Q: What does r²SCAN+rVV10 give for monoclinic lanthanum cerium iodide (LaCeI5) (P21/m)?
A: The saturation magnetisation μ_0M_s is 0.083 T.

Task: estimate the r²SCAN+rVV10 result for cubic francium rubidium plutonium chloride (Fr2RbPuCl6) (Fm-3m).
Answer: absolute value of the spin moment μS at the Pu site (SOC included) 4.52 Bohr magnetons and total spin mag. moment incl. SO coupling 4.86 μB per formula unit